{"formula": "Mn₅S₆", "sg": "C2/m", "xc": "r²SCAN", "mean Bader charge (Mn) [e]": 1.32, "mean Bader charge (S) [e]": -1.10}
{"formula": "Ni₄Zr", "sg": "Imma", "xc": "r²SCAN", "resistivity times mean free path along worst axis [×10⁻¹⁶ Ω m²]": 39.8, "spin polarisation of current [%]": -5}
{"formula": "LiBeGaCl4", "sg": "P21/m", "xc": "HSE", "calculated band gap [eV]": 4.86}
{"formula": "AuSr₄Zn₃", "sg": "Pmm2", "xc": "r²SCAN", "calculated band gap [eV]": 0.00}